Calculated properties

crystal  functional  remark  result
Pb_Ga point defect in suspended monolayer GaSe  rev-vdW-DF2  a lower bound, as the guest's own compounds aren't counted; not checked against measurements  E_f (q = 0, Ga-rich, μ_Pb = μ(fcc Pb)) 1.71 eV; E_f (q = 0, Se-rich, μ_Pb = μ(fcc Pb)) 0.65 eV
tantalum atom replacing selenium in a free-standing 2H-WSe2 monolayer  r2SCAN+rVV10  a lower bound, as the guest's own compounds aren't counted; not checked against measurements  neutral defect formation energy (W-rich, Ta from bcc Ta) 4.25 eV; neutral defect formation energy (Se-rich, Ta from bcc Ta) 5.06 eV